Simulation summary

Q: What does r2SCAN+rVV10 give for a C atom (in C2H6ClSi; bonded to 3 H and Si, and to Ru of the surface) of reacted SiMe2Cl2 (split into C2H6ClSi (on Ru) and Cl (on Ru)) on adsorbate-free Ru(0001) (θ = 0.99 nm⁻²) (remark: other products may be lower)?
A: The shortest bond length C-H is 1.09 Å, the longest bond length C-H is 1.12 Å, the bond length C-Si is 1.90 Å, the bond length C-Ru (to the surface) is 2.60 Å and the height above the adsorbate-free surface's top heavy atom is 2.6 Å.

Task: estimate the r2SCAN+rVV10 result for a C atom (in CH2O; bonded to 2 H and O, and to O of the surface) of reacted HCHO (turned into CH3O2 (with OH from the slab, on Si)) on low-cristobalite SiO2 (101) facet terminated by single silanols at 4.9/nm² (θ = 0.61 nm⁻²) (remark: other products may be lower).
Answer: shortest bond length C-H 1.09 Å, longest bond length C-H 1.10 Å, bond length C-O 1.41 Å, bond length C-O (to the surface) 1.40 Å and height above the adsorbate-free surface's top heavy atom 0.9 Å

Task: estimate the r2SCAN+rVV10 result for a C atom (in CH3; bonded to 3 H, and to 3 Mo of the surface) of the adsorbed product of the step GaMe3 → GaMe2* + Me* on bare Mo(110) (coverage 0.89 per nm²) (remark: the product may have lower forms).
Answer: shortest bond length C-H 1.11 Å, longest bond length C-H 1.12 Å, shortest bond length C-Mo (to the surface) 2.31 Å, longest bond length C-Mo (to the surface) 2.42 Å and height above the adsorbate-free surface's top heavy atom 1.8 Å